Simulation summary

According to GGA-PBEsol, perovskite CaTiO3 with 1 Y for Ti and 1 F for O in 8 formula units (lowest arrangement found, stress-free, space group P1, pseudocubic axes a ≤ b ≤ c) (remark: not checked against measurements; includes local shifts around the defects) has a mean polar displacement of Ti along a of 0.060 Å, a mean polar displacement of Ti along b of 0.066 Å and a mean polar displacement of Ti along c of 0.012 Å.
At the r²SCAN+rVV10 level, rutile TiO2 with 2 Sc for Ti and 1 O vacancy in 12 formula units (lowest arrangement found, stress-free, space group Pm, the ideal rutile cell's axes a ≤ b) (remark: not checked against measurements; the rutile cell can't hold a distortion that may lower it; undoped rutile TiO2 comes out much too soft; includes local shifts around the defects) shows a mean polar displacement of Ti along a of 0.034 Å, a mean polar displacement of Ti along b of 0.034 Å and a mean polar displacement of Ti along c of 0.012 Å.
At the r²SCAN+rVV10 level, Ga-doped rutile TiO2 with 1 Ga replacing Ti and 1 interstitial H per 16 formula units (stress-free P1 cell, most stable atomic arrangement found, axes from the ideal rutile unit cell (a ≤ b)) (remark: not checked against measurements; the rutile cell can't hold a distortion that may lower it; undoped rutile TiO2 comes out much too soft; includes local shifts around the defects) shows a mean polar displacement of Ti along a of 0.005 Å, a mean polar displacement of Ti along b of 0.011 Å and a mean polar displacement of Ti along c of 0.009 Å.
According to GGA-PBEsol, an anatase TiO2 supercell of 8 formula units with 1 Ti replaced by Y and 1 H added interstitially (lowest-energy configuration found, zero stress, space group P1, axes of the ideal anatase cell with a ≤ b) (remark: not checked against measurements; includes local shifts around the defects) has a mean polar displacement of Ti along a of 0.012 Å, a mean polar displacement of Ti along b of 0.042 Å and a mean polar displacement of Ti along c of 0.039 Å.
At the GGA-PBEsol level, anatase TiO2 with 2 V for Ti and 2 N for O in 8 formula units (lowest arrangement found, stress-free, space group P21, the ideal anatase cell's axes a ≤ b) (remark: not checked against measurements; includes local shifts around the defects) shows a mean polar displacement of Ti along a of 0.022 Å, a mean polar displacement of Ti along b of 0.022 Å and a mean polar displacement of Ti along c of 0.000 Å.
At the r²SCAN+rVV10 level, a (100) superlattice of rutile TiO2 and HfO2 (1 and 3 cation planes in turn, stress-free, space group P2, the ideal rutile cell's axes) (remark: not checked against measurements; undoped rutile TiO2 comes out much too soft) shows a mean polar displacement of Ti along a of 0.000 Å, a mean polar displacement of Ti along b of 0.000 Å, a mean polar displacement of Ti along c of 0.253 Å and an ionic polarization from formal charges of 12.1 μC/cm².
According to GGA-PBEsol, perovskite BaTiO3 with 1 N for O and 1 F for O in 8 formula units (lowest arrangement found, stress-free, space group Cm, pseudocubic axes a ≤ b ≤ c) (remark: not checked against measurements; includes local shifts around the defects) has a mean polar displacement of Ti along a of 0.053 Å, a mean polar displacement of Ti along b of 0.053 Å and a mean polar displacement of Ti along c of 0.125 Å.
According to DFT-LDA, rutile TiO2 with 1 Ca for Ti and 1 O vacancy in 16 formula units (lowest arrangement found, stress-free, space group Fmm2, the ideal rutile cell's axes a ≤ b) (remark: not checked against measurements; the rutile cell can't hold a distortion that may lower it; undoped rutile TiO2 comes out much too soft; includes local shifts around the defects) has a mean polar displacement of Ti along a of 0.036 Å, a mean polar displacement of Ti along b of 0.036 Å and a mean polar displacement of Ti along c of 0.000 Å.